## the gas-phase dissociative electron attachment e⁻ + GeMe3Br → GeMe2Br + CH3⁻
ωB97M-V//ωB97X-D3(BJ) results
remark: not checked against measurements
thermochemical threshold energy at 0 K: 3.33 eV

## a free-standing (110) film of 4 cation layers cut from rutile (P42/mnm) GeO2, 2×1 cell, with 2 H2O taken up on each face per 36 Å² cell
one-shot HSE06 on r2SCAN+rVV10 orbitals and geometries results
remark: not checked against measurements
energy relative to the bulk rutile (P42/mnm) phase and free H2O at 0 K: -23.4 meV per cation